InGaSTe [P-3m1], sheet, 1 layer by OFR2 (remark: doubtful) -> electron affinity (EA) 4.77 eV
In2Ga2Se3Te [Pm], sheet, 2 layers by HISS (remark: doubtful) -> electron affinity (EA) 4.26 eV
monoclinic AcHO2 (100) surface [No. 4], 8.5 Å film by DFT-r2SCAN -> electron affinity (EA) 1.11 eV
SrTeO4 [Pbcn], (100) surface, 8.4 Å film by DFT-r2SCAN -> electron affinity (EA) 4.70 eV
rhombohedral Cd5SSeTe3 (11-20) surface [No. 160], 8.9 Å film by DFT-HSE06 -> electron affinity (EA) 3.82 eV
rhombohedral LaHCl2 [No. 160], 2D form, 1 layer by r²SCAN+D3(BJ)-ATM+SOC -> electron affinity (EA) 3.20 eV
monoclinic GeSSe [No. 14], 2D form, 2 layers by rev-vdW-DF2 -> electron affinity (EA) 4.41 eV
Rb2TeCl6 [I4/m], (101) surface, 11.8 Å film by DFT (LDA) -> electron affinity (EA) 3.75 eV
PtSe2 [R-3m], sheet, 3 layers by DFT-r2SCAN -> electron affinity (EA) 4.64 eV
half-Heusler TiNiGe [F-43m], (110) surface, 7.9 Å film by DFT-PBEsol -> electron affinity (EA) 4.10 eV
HfSnS3Se [Imm2], (110) surface, 15.6 Å film by HSE12s -> electron affinity (EA) 5.26 eV
orthorhombic LaO2 (010) surface [No. 71], 13.2 Å film by DFT-PBEsol -> electron affinity (EA) 1.73 eV
ScSe2, (001) slab, about 10 Å thick, with Te for the outermost Se by DFT (LDA) -> electron affinity (EA) 4.24 eV
Hf4TiSSe9, neutral titanium-on-hafnium antisite defect (TiHf) (site 2 of 4) in a sheet, 30-atom cell by DFT-HSE06 -> electron affinity (EA) 5.02 eV
monoclinic Mg2C3 (100) surface [No. 12], 18.6 Å film by DFT (LDA) -> electron affinity (EA) 3.55 eV
tetragonal Fr4HfTe4 (110) surface [No. 121], 21.9 Å film by DFT-r2SCAN -> electron affinity (EA) 1.58 eV
orthorhombic LaInOSe2 (110) surface [No. 39], 5.3 Å film by DFT-PBEsol -> electron affinity (EA) 3.53 eV
delafossite ScCuO2 [R-3m], (11-20) surface, 8.0 Å film by vdW-DF3-opt2 -> electron affinity (EA) 2.39 eV
monoclinic TiTaO4 (001) surface [No. 14], 10.1 Å film by DFT-HSE06 -> electron affinity (EA) 3.46 eV
orthorhombic CsUAuTe3 (110) surface [No. 63], 12.5 Å film by DFT-PBEsol -> electron affinity (EA) 4.05 eV
NaLiZnTe2 [P3m1], (11-20) surface, 6.6 Å film by DFT-HSE06 -> electron affinity (EA) 2.89 eV
monoclinic Sb6S3Se2Te4 [No. 8], 2D form, 2 layers by DFT (LDA) (remark: doubtful) -> electron affinity (EA) 4.74 eV
trigonal Rb2Sb2Al2O7 (10-10) surface [No. 164], 14.8 Å film by PBEsol+D3(BJ) -> electron affinity (EA) 3.66 eV
rhombohedral InAl3P2Sb2 (11-20) surface [No. 160], 6.3 Å film by DFT-HSE06 -> electron affinity (EA) 4.69 eV